First-principles data

formula; symmetry; functional; DOS within ~0.4 eV of E_F [states/eV per atom]; spin polarisation near the Fermi level [%]; highest spin moment of any atom [μB]; energy relative to the composition-weighted average of ErNiSb and YNiSb in their F-43m forms [meV atom⁻¹]
Y3ErNi4Sb4; P-43m; GGA-PBEsol; 0.662; -58.15; 2.626; 0.566